Calculated properties

When C on Si's site next to a vacancy of N in β-Si3N4 [P63/m] (charge 0, spin 1/2, on the N site with 3 Si at a mean 1.73 Å, about Cs symmetry, nucleus: Si with 3 N at 1.76 to 1.79 Å, 3.34 Å from the atom with the most spin) is calculated with HSE (remark: the isotropic part lacks core polarization), the weakest principal silicon-29 hyperfine coupling is -18.4 MHz, the intermediate-magnitude principal value of the ²⁹Si hyperfine tensor is -18.5 MHz and the largest-magnitude principal value of the ²⁹Si hyperfine tensor is -22.8 MHz.

We ran r2SCAN-D4//ωB97X-D3(BJ) on O2CH⁻ formation via the gas-phase ion-pair process Rh(O2CH) + e → O2CH⁻ + Rh⁺ + e (remark: not checked against measurements; an atom's spin-orbit lowering may be too small) and found that its thermochemical threshold at 0 K is 7.99 eV.

We ran ωB97M-V/C-PCM//B3LYP-D4 on H2PO4⁻-mediated In–O bond scission in the In2O3 model cluster In(OH)2(H2O)-OIn(OH)2(H2O) in water (pathway with the entering group first bound to the metal, at 1 M etchant with 3 more explicit waters) (remark: this method missed its lab check; includes the metal's uptake of water; the metal may hold too few waters; forms with a further bridge, which can be much lower, were left out) and found that its relative free energy of the product complex (PC) at 25 °C, with the sum of the isolated reactants set to zero is -52.2 kJ mol⁻¹.

When a C atom (bonded to H, 2 C and Ru, and to Zr of the surface) of intact adsorbed Ru(EtCp)2 on clean (-111) face of ZrO2 in the monoclinic phase (surface coverage 0.75 nm⁻²) is calculated with HSE06 ΔSCF on r2SCAN+rVV10 geometries (remark: its lab check passed, but had no case like this), the C 1s BE (vs. E_vac of the adsorbate-free surface, one-point calibration to experiment) is 289.92 eV.

We ran ωB97M-V//r2SCAN+rVV10 on the reaction Zr(CH3)2* + F* + CH4(g) → Zr(CH3)3* + HF(g) at the added Zr atom (originally bonded to 6 F) on β-ZrF4(100) decorated with a single ZrF4 unit (surface unit cell of 1.54 nm²) (remark: not checked against measurements) and found that its reaction energy of ligand uptake is 2.88 eV.

We ran r²SCAN on SiGe (F-43m) with Tl on 3.12% of the Ge sites (7.3×10²⁰ cm⁻³) (ordered alloy, periodic array of neutral dopants, at the undoped r2SCAN lattice) (remark: the same calculation in HSE06 missed its lab check) and found that its Δm*_opt/m*_opt due to SOC (undoped host, rigid bands, same p) is 8 %.

We ran r2SCAN ΔSCF on r2SCAN+rVV10 geometries on a surface Rh atom (bonded to 9 Rh, and to N and Si of the adsorbate; 0.1 Å above the adsorbate-free surface's top heavy atom) beside reacted SiH(NMe2)3 (split into C6H18N3Si (on Rh) and H (on Rh)) on clean Rh(111) (surface coverage 1.01 nm⁻²) (remark: its lab check passed, but had no case like this; other products may be lower) and found that its Rh 3d5/2 core-level binding energy relative to EF (calibrated against one experimental peak) is 307.22 eV, its Rh 3d5/2 BE shift from the substrate signal is 0.00 eV, its Rh 3d5/2 core-level shift excluding final-state screening, relative to the same line of the substrate is -0.20 eV and its ΔBE_final(Rh 3d5/2) vs. substrate peak is 0.20 eV.

When the reaction MoO(PhEt)* → MoO* + PhEt* on Mo(111) (PhEt: ethylbenzene) is calculated with rev-vdW-DF2, the breaking Mo-C bond distance at the TS is 2.98 Å, the imaginary frequency of the transition state (magnitude, rigid slab) is 23 cm^-1, the net Bader charge of the adsorbate at the transition state is -1.68 e and the ZPE correction to Ea,fwd is -0.06 eV.

We ran transition-state theory on optB88-vdW//r2SCAN+rVV10 on the reaction O-H* + HfCp(NMe2)3 → O-Hf(C5H5)(NMe2)2* + HNMe2 (HfCp(NMe2)3 = (cyclopentadienyl)tris(dimethylamido)hafnium) at a full inhibitor layer of 2,2,6,6-tetramethyl-3,5-heptanedione (enol) (bound by Hthd + OH* → C11H19O2* + H2O; 1.4 per nm²), less one molecule per cell, on amorphous SiO2 with 4.1 OH per 100 Å² of surface (cell footprint 1.45 nm², gas pressure set to 10 Pa) (remark: not checked against measurements; from a constrained structure, not a true saddle; one patch of a glass that a learned potential made; the slab has a lower form; with estimated vibrations) and found that its Arrhenius Ea of the reaction from the adsorbed state at 250 °C is 0.11 eV, its decadic logarithm of the rate coefficient in s⁻¹ for reaction out of the adsorbed state at 250 °C is 9.2, its log10 of the backward rate constant (s⁻¹) at 250 °C is 5.8 and its log10 of the fraction of impinging molecules that react at 250 °C is 0.0.

We ran r²SCAN on the point defect Nb_Al in beta-nickel monoaluminide (remark: not checked against measurements) and found that its isotropic elastic dipole (positive for lattice expansion) is 7.8 eV.

When columnar-ordered La-substituted wurtzite AlN (La on 25% of cation sites, filled columns parallel to the c axis) (unstrained Al36La12N48 supercell) is calculated with r²SCAN, the √(C33^D/ρ) is 8.38 km s⁻¹.

When the aqueous cleavage of the Si-N bond of Si(OH)3-NHSiH3 (a cluster model of silicon nitride) by H2O2 (keeping its O-O bond) (3 extra explicit H2O, [etchant] = 1 M, associative pathway) is calculated with ωB97M-V/C-PCM//B3LYP-D4 (remark: this method missed its lab check; ωB97M-V's Si-N barriers are far below those from measured etch rates), the Gibbs free energy barrier at 25 °C (largest rise from the reactants or any preceding minimum) is 94.4 kJ mol⁻¹ and the log10 of the pseudo-first-order Eyring rate constant per bond in s⁻¹ at 25 °C and 1 mol/L etchant is -3.8.

We ran RPBE//r2SCAN+rVV10 on the etch step *WCl4 + *Cl → WCl5(g) (the W is an adatom, and takes Cl from the terrace) on Cl-covered W(110) (3.5 Cl atoms per nm² on the terrace) (surface unit cell of 1.13 nm²) (remark: not checked against measurements) and found that its ΔE to the adsorbed final state, prior to desorption is 0.50 eV and its ΔE_reaction (product adsorbed, most stable form found) is 0.29 eV.

We ran B2GP-PLYP-D3(BJ)//ωB97X-D3(BJ) on the gas-phase ion-pair formation e⁻ + SiMe2(nPr) → SiMe2⁻ + nPr⁺ (rearranged) + e⁻ (remark: not checked against measurements) and found that its thermochemical threshold at 0 K is 9.31 eV.

When *NH3 → *NH2 + *H over Ir(111) is calculated with harmonic transition-state theory on RPBE//rev-vdW-DF2, the log10 of the forward rate constant in s⁻¹ at 200 °C is 0.0, the log10 of the forward rate constant in s⁻¹ at 300 °C is 2.2, the log10 of the forward rate constant in s⁻¹ at 400 °C is 3.8, the log10(k_rev/s⁻¹) at 300 °C, per site at unit coverages is 5.9 and the log10 of the reactive sticking coefficient at 300 °C is -7.7.

When In-substituted wurtzite AlN (50% cation-site substitution) (σ = 0, Al24In24N48 SQS (one configuration), homogeneous P reversal, wurtzite → h-BN-like → inverted wurtzite) is calculated with r2SCAN+rVV10 (remark: this method missed its lab check; real films switch at far lower fields), the Ec,int from the path's maximum slope, forward direction is 33.9 MV/cm and the intrinsic coercive field for backward switching, from the steepest slope of the energy path is 33.9 MV/cm.

We ran GGA-PBEsol on a free-standing 1.74 nm diameter [100] nanowire of cubic cobalt monoaluminide (CoAl) [Pm-3m] (modeled as a periodic Al30Co30 cell of 60 atoms) and found that its g(EF), electronic density of states per atom at the Fermi level is 0.599 states/(eV atom).

We ran r²SCAN on an O atom (bonded to 1 In, 1 Ga and 2 Zn; 3.41 Å from the defect) at an O vacancy holding one H (charge +1; as H on metal; the missing O was bonded to 1 Ga and 2 Zn; nearest metals Ga at 1.9 Å, Zn at 2.0 Å, Zn at 2.3 Å, In at 3.0 Å and Ga at 3.4 Å) in amorphous In-Ga-Zn oxide (In:Ga:Zn = 5:1:3) (remark: not checked against measurements; a learned potential made the glass; without the cell's charged background, about 0.2 eV higher per unit of positive charge; with the core hole its sign may differ) and found that its initial-state O 1s binding energy relative to the average for oxygen in the defect-free film is 0.47 eV and its initial-state O 1s core-level shift (CLS) from the same atom's binding energy in the pristine structure is 0.06 eV.

When hydroxylated anatase TiO2(001) (4.7 terminal OH nm⁻²) after exchange of 4.7 OH nm⁻² for F (surface unit cell of 1.28 nm²) is calculated with r2SCAN+rVV10, the change in vacuum level on surface modification, aligned to the potential in the slab interior is 0.94 eV.

When the gas-phase dissociative electron attachment e⁻ + Htfac → tfac⁻ + H (parent molecule: trifluoroacetylacetone (enol), tfac: the neutral radical of the trifluoroacetylacetonato ligand) is calculated with ωB97M-V//ωB97X-D3(BJ) (remark: not checked against measurements), the thermochemical threshold at 0 K is 0.63 eV.

We ran GGA-PBEsol on rock salt AlN with Ca on 16.7% of the cation sites and Hf on 16.7% of the cation sites (stress-free, one quasi-random Al32Ca8Hf8N48 cell) (remark: the same calculation in r2SCAN+rVV10 missed its lab check) and found that its energy relative to the wurtzite phase is 141.3 meV per formula unit.

When the gas-phase dissociative electron attachment e⁻ + GaMe2(OiPr) → GaMe(OiPr) + CH3⁻ is calculated with CCSD(T)//ωB97X-D3(BJ) (remark: not checked against measurements), the thermochemical threshold at 0 K is 3.20 eV.

We ran r2SCAN+rVV10 on the reaction HfCl4 → HfCl3* + Cl* at a full inhibitor layer of butanethiol (bound by BuSH + OH* → C4H9S* + H2O; 5.2 per nm²), less one molecule per cell, on amorphous InGaZnO4 with 6.9 OH per 100 Å² of surface (1.16 nm² surface unit cell) (remark: not checked against measurements; one patch of a glass that a learned potential made; the slab has a lower form) and found that its reaction energy from the separated reactants to the adsorbed products is -2.03 eV.

We ran r2SCAN with HSE06 band edges on the point defect B_i in orthorhombic silicon carbodiimide nitride (Si2CN4) [Aea2] (μ_B − μ_B(elemental) = -2.75 eV) (remark: a lower state may be missing; the host itself is unstable; the chemical potentials are unsure; not checked against measurements) and found that its formation energy (charge +2, Fermi level at VBM) is 2.59 eV, its formation energy (charge +1, Fermi level at VBM) is 2.69 eV, its formation energy (charge 0, Fermi level at VBM) is 5.51 eV, its formation energy (charge -1, Fermi level at VBM) is 9.02 eV, its formation energy (charge -2, Fermi level at VBM) is 13.10 eV and its energy of defect formation with the Fermi level at the gap centre is 5.51 eV.

We ran PBEsol on HSE06 geometries on a vacancy of Si in HfSiO4 [I41/amd] (charge -1, spin 1/2, about C1 symmetry, nucleus: Si with 4 O at 1.63 Å, 2.91 Å from the atom with the most spin) (remark: the isotropic part lacks core polarization) and found that its Fermi-contact hyperfine coupling a for silicon-29 is -0.18 MHz and its silicon-29 dipolar hyperfine coupling constant (A∥ − A_iso)/2 is -0.46 MHz.

When the product complex of the vapor-phase ligand redistribution MoO2F2 + AlH3 → MoH(O)2F + AlH2F (multiplicity = 1) is calculated with ωB97X-D3(BJ), the S − S(separated reactants) at 298 K and 1 bar is -142.2 J/(mol K), the length of the extra molybdenum-aluminum bond connecting the two reaction partners is 2.80 Å, the Mayer bond index of the additional Mo–Al bond joining the two reactants is 0.22, the length of the extra molybdenum-hydrogen bond connecting the two reaction partners is 1.75 Å, the Mayer bond index of the additional Mo–H bond joining the two reactants is 0.73 and the length of the extra oxygen-aluminum bond connecting the two reaction partners is 1.76 Å.

We ran HSE06 on r2SCAN+rVV10 geometries on the 180° domain wall on (31-40) in wurtzite BN (an IDB* with a kink every 3½ cells, whose step moves those kinks, at -4% biaxial strain across the polar axis) (remark: not checked against measurements; the path didn't fully converge) and found that its activation energy per unit area for moving the entire domain wall one step is 540.0 mJ/m².

When gaseous BiI2 (name: bismuth diiodide) is calculated with ωB97X-D3(BJ), the zero-point energy correction is 0.028 eV.

We ran r²SCAN on Mg on Os's site at the I2 stacking fault on (0001) in hexagonal osmium (Os) [P63/mmc] (remark: this method missed its lab check; the reference site may not be converged) and found that its change in fault energy per 1% of sites, estimated for a dilute random solid solution is -34.9 mJ/m².

We ran ωB97M-V//ωB97X-D3(BJ) on the breakup of the free negative ion LiF⁻ into atomic lithium and F⁻ (remark: not checked against measurements) and found that its reaction energy for dissociation at 0 K is 2.76 eV.

We ran HSE06 (partly with r2SCAN force constants) + T-matrix and Boltzmann transport on the point defect As_N in wurtzite aluminium nitride [P63mc] (neutral defects, 1 × 10²⁰ cm⁻³, directionally averaged) (remark: the same calculation in r2SCAN missed its lab check) and found that its κ_lat(200 K) is 189 W/mK, its κ_lat(400 K) is 106 W/mK and its κ_lat(600 K) is 76.0 W/mK.

When gaseous acac⁺ (singlet, rearranged, cation of: the neutral radical of the acetylacetonato ligand) is calculated with ωB97X-D3(BJ), the closest C-H distance is 1.097 Å, the shortest C-C distance is 1.443 Å and the closest C-O distance is 1.204 Å.